Task: estimate the HSE06-D3(BJ)//r2SCAN+rVV10 result for the etch step (*Si)2(*SiH)SiH + HCl(g) → (*Si)2SiHCl + *SiH2 (HCl breaking the Si-Si dimer bond) on (2×1)-reconstructed Si(100) carrying one H on every dimer atom (cell area 1.18 nm²) (remark: not checked against measurements).
Answer: initial-state adsorption energy E_ads (negative values indicate binding) -0.16 eV and energy of the product relative to the separated reactants -0.93 eV